Calculated properties

* monolayer MoS<sub>2</sub> with 2.9 Cl per nm² added, recoil ejection of Cl from the surface, kick along the outward normal to the Cl atom, which has 2 Cl-Mo bonds to the surface and lies 4.29 Å below the highest atom, 1.40 nm² cell at 0 K: PBEsol on r²SCAN geometries (remark: not checked against measurements) frozen-atom removal energy (to take neutral Cl far away with every atom frozen) 3.90 eV